Calculated properties

Task: estimate the r2SCAN+rVV10 result for Mg<sub>5</sub>Te<sub>4</sub>S [I-4m2].
Answer: specific heat c<sub>v</sub> at 298 K 0.349 kJ/(kg K)

Q: What does r²SCAN give for RhLi<sub>4</sub>H<sub>4</sub> [I4/m]?
A: The Eliashberg coupling constant λ is 0.32, the share of the total EPC constant due to the three lowest-frequency phonon branches is 22 %, the superconducting transition temperature is 0.00 K, the anisotropic T<sub>c</sub> is 0.14 K, the electronic heat capacity coefficient renormalised by electron-phonon coupling is 3.5 mJ/(K² mol of formula units) and the N(E<sub>F</sub>) for both spins is 0.13 per eV per atom.

Q: What does r²SCAN give for SnCrAgS<sub>4</sub> [Imma] (at 600 K)?
A: The lattice contribution to the thermal conductivity is 1.8 W m⁻¹ K⁻¹, the k<sub>L</sub> (no isotope scattering) is 1.8 W m⁻¹ K⁻¹, the lattice thermal conductivity of a polycrystal with 100 nm grains is 1.3 W m⁻¹ K⁻¹, the phonon thermal diffusivity is 0.93 mm²/s, the isochoric heat capacity Cv is 1.96 MJ/(m³ K) and the anharmonic phonon linewidth as a percentage of phonon frequency (weighted by heat capacity) is 3.7.

Q: What does HSE06 give for n-type carriers in ZnNdPO [R-3m]?
A: The S at carrier concentration 1e+18 cm⁻³ and T = 300 K is -577 μV/K, the S at carrier concentration 1e+19 cm⁻³ and T = 300 K is -382 μV/K, the S at carrier concentration 1e+20 cm⁻³ and T = 300 K is -207 μV/K and the S at carrier concentration 1e+21 cm⁻³ and T = 300 K is -64 μV/K.

Q: What does r²SCAN give for ZnS [P63mc]?
A: The vibrational Helmholtz energy A<sub>vib</sub> at 50 K is 39 meV per atom, the vibrational Helmholtz energy A<sub>vib</sub> at 100 K is 36 meV per atom, the vibrational Helmholtz energy A<sub>vib</sub> at 200 K is 20 meV per atom, the vibrational Helmholtz energy A<sub>vib</sub> at 298 K is -6 meV per atom, the vibrational Helmholtz energy A<sub>vib</sub> at 600 K is -126 meV per atom and the vibrational Helmholtz energy A<sub>vib</sub> at 1000 K is -344 meV per atom.

Task: estimate the r²SCAN result for Ca<sub>4</sub>P<sub>6</sub>N<sub>12</sub>S [I-43m].
Answer: highest LO frequency of the IR-active modes 1212 1/cm

Task: estimate the r²SCAN result for ZnPtC<sub>4</sub>N<sub>4</sub> [P4<sub>2</sub>/mcm].
Answer: Froehlich coupling parameter of the electron polaron 3.71, electron polaron binding energy E<sub>p</sub> 141 meV and effective LO phonon energy ħω_LO 36 meV

Q: What does r2SCAN+U give for Ti<sub>2</sub>MnBa<sub>3</sub>O<sub>9</sub> [P6<sub>3</sub>mc] (at 300 K)?
A: The lattice contribution to the thermal conductivity is 5.0 W m⁻¹ K⁻¹, the k<sub>L</sub> (no isotope scattering) is 5.0 W m⁻¹ K⁻¹, the lattice thermal conductivity of a polycrystal with 100 nm grains is 3.2 W m⁻¹ K⁻¹, the phonon thermal diffusivity is 2.0 mm²/s, the isochoric heat capacity Cv is 2.53 MJ/(m³ K) and the anharmonic phonon linewidth as a percentage of phonon frequency (weighted by heat capacity) is 2.0.